{"formula": "surface-fluorinated monoclinic HfO2(-111) (F areal density 18.3 nm⁻²)", "case": "recoil ejection of HfF from the surface, kick 25° from the outward normal at a random open azimuth to the group HfF as a whole, which has 3 Hf-O and 4 Hf-F bonds to the surface and whose Hf lies 1.78 Å below the highest atom, 1.31 nm² cell at 0 K", "xc": "r2SCAN", "remark": "not checked against measurements", "energy required to fully detach neutral HfF without re-optimisation of either fragment [eV]": 20.27}
{"formula": "(111) SrF2 surface", "case": "reaction Sr* + F* + SiI4(g) → SrI* + SiFI3(g) at a top Sr atom (originally bonded to 7 F), 1.29 nm^2 surface supercell", "xc": "r2SCAN+rVV10", "remark": "not checked against measurements", "energy change on ligand uptake [eV]": -0.83}